Computed values

Formula; Case; Theory; Remark; Result
amorphous In-Zn oxide (In:Zn = 1:2); "O atom (bonded to 2 In and 2 Zn; 3.69 Å from the defect) at interstitial H (charge -1; as a hydroxyl; nearest metals Zn at 2.3 Å, Zn at 2.4 Å, Zn at 2.5 Å, In at 2.8 Å and Zn at 3.0 Å)"; DFT-r2SCAN; "such values missed their lab check; a learned potential made the glass; metals trap two of the electrons, and in HSE06 such forms are almost never as stable as charge +1"; "quadrupole coupling C_Q of ¹⁷O -3.30 MHz; field-gradient asymmetry η 0.77"
a-InGaZnO (In:Ga:Zn = 1:3:2); "O atom (bonded to 2 In and 2 Ga; 2.36 Å from the defect) at an O vacancy holding two H (charge +2; as one H on metal and a hydroxyl; the missing O was bonded to 1 In, 1 Ga and 2 Zn; nearest metals Ga at 1.7 Å, Zn at 2.1 Å, Zn at 2.3 Å, In at 2.8 Å and Ga at 3.5 Å)"; LAK on r²SCAN geometries; "such values missed their lab check; a learned potential made the glass"; quadrupole coupling C_Q of ¹⁷O -1.04 MHz
amorphous In-Ga-Zn oxide (In:Ga:Zn = 1:3:6); "O atom (bonded to 1 Ga and 3 Zn; 2.85 Å from the defect) at an O vacancy (charge 0; the missing O was bonded to 1 In, 2 Ga and 1 Zn; nearest metals Ga at 1.7 Å, Ga at 1.7 Å, Zn at 1.8 Å, In at 2.7 Å and Ga at 3.2 Å)"; HSE06 on r²SCAN geometries; "such values missed their lab check; a learned potential made the glass"; quadrupole coupling C_Q of ¹⁷O -2.98 MHz
a-InGaZnO (In:Ga:Zn = 5:1:6); "O atom (bonded to 2 In and 1 Zn; 3.75 Å from the defect) at interstitial H (charge -1; as H on metal; nearest metals In at 1.9 Å, In at 2.0 Å, In at 2.2 Å, Zn at 2.9 Å and In at 3.5 Å)"; DFT-r2SCAN; "such values missed their lab check; a learned potential made the glass; usually not the lowest form at this charge; includes a lasting rearrangement of the glass"; "quadrupole coupling C_Q of ¹⁷O 2.72 MHz; field-gradient asymmetry η 0.48"
a-InGaZnO (In:Ga:Zn = 4:1:1); "O atom (bonded to 3 In; 3.61 Å from the defect) at an O vacancy holding one H (charge +1; as H on metal; the missing O was bonded to 2 In and 1 Ga; nearest metals In at 2.0 Å, In at 2.2 Å, Ga at 2.9 Å, In at 3.3 Å and In at 3.9 Å)"; HSE06 on r²SCAN geometries; "such values missed their lab check; a learned potential made the glass; includes a lasting rearrangement of the glass"; quadrupole coupling C_Q of ¹⁷O 5.83 MHz
a-InGaZnO (In:Ga:Zn = 1:2:1); "O atom (bonded to 2 Ga and 1 Zn; to 1 In and 2 Ga without the defect; 2.58 Å from the defect) at an O vacancy (charge +2; the missing O was bonded to 2 Ga and 1 Zn; nearest metals Zn at 2.2 Å, Ga at 2.3 Å, Ga at 2.6 Å, Zn at 3.3 Å and Zn at 3.5 Å)"; LAK on r²SCAN geometries; "such values missed their lab check; a learned potential made the glass"; quadrupole coupling C_Q of ¹⁷O 4.19 MHz
low-density amorphous structure of InGaZnO4 at 5.24 grams per cubic centimetre; "O atom (bonded to 3 In; to 4 In without the defect; 3.60 Å from the defect) at an O vacancy (charge 0; the missing O was bonded to 3 In and 1 Zn; nearest metals In at 1.5 Å, In at 2.0 Å, Zn at 2.8 Å, In at 2.8 Å and In at 3.3 Å)"; LAK on r²SCAN geometries; "such values missed their lab check; a learned potential made the glass; the sign means little, as η is near 1"; quadrupole coupling C_Q of ¹⁷O -2.75 MHz
amorphous In-Ga-Zn oxide (In:Ga:Zn = 3:1:2); O atom (bonded to 3 In and 1 Zn at 2.12 to 2.24 Å), defect-free, quenched sample 7; DFT-r2SCAN; "such values missed their lab check; a learned potential made the glass"; "quadrupole coupling C_Q of ¹⁷O -3.02 MHz; field-gradient asymmetry η 0.59"
a-InGaZnO (In:Ga:Zn = 2:1:3); "O atom (bonded to 2 Ga and 2 Zn; to 1 Ga and 2 Zn without the defect; 2.65 Å from the defect) at interstitial H (charge -1; as H on metal; nearest metals Ga at 1.6 Å, Ga at 2.0 Å, Zn at 2.6 Å, Zn at 3.1 Å and In at 3.3 Å)"; LAK on r²SCAN geometries; "such values missed their lab check; a learned potential made the glass; usually not the lowest form at this charge"; quadrupole coupling C_Q of ¹⁷O 3.31 MHz
amorphous In-Zn oxide (In:Zn = 1:1); O atom (bonded to 3 In and 1 Zn at 1.97 to 2.50 Å), defect-free, quenched sample 1; DFT-r2SCAN; "such values missed their lab check; a learned potential made the glass"; "quadrupole coupling C_Q of ¹⁷O -2.46 MHz; field-gradient asymmetry η 0.76"
a-InGaZnO (In:Ga:Zn = 1:1:4); "O atom (bonded to 1 In, 1 Ga and 1 Zn; 3.71 Å from the defect) at interstitial H (charge -1; as H on metal; nearest metals Zn at 1.6 Å, Zn at 1.9 Å, Zn at 2.6 Å, Zn at 2.8 Å and Zn at 2.9 Å)"; DFT-r2SCAN; "such values missed their lab check; a learned potential made the glass; usually not the lowest form at this charge; includes a lasting rearrangement of the glass"; "quadrupole coupling C_Q of ¹⁷O 4.57 MHz; field-gradient asymmetry η 0.65"
amorphous form of In2O3; "O atom (bonded to 4 In; 3.54 Å from the defect) at an O vacancy holding one H (charge +1; as H on metal; the missing O was bonded to 4 In; nearest metals In at 1.8 Å, In at 2.6 Å, In at 2.6 Å, In at 3.6 Å and In at 3.6 Å)"; HSE06 on r²SCAN geometries; "such values missed their lab check; a learned potential made the glass; includes a lasting rearrangement of the glass"; quadrupole coupling C_Q of ¹⁷O -2.07 MHz